First-principles data

| Crystal | Case | Method | Remark | C_Q(¹⁷O) [MHz] |
|---|---|---|---|---|
| a-InGaO (In:Ga = 2:1) | O atom (bonded to 2 In and 1 Ga at 1.86 to 2.15 Å), pristine structure from quench run 3 | HSE06 on r2SCAN geometries | such values missed their lab check; a learned potential made the glass | 6.40 |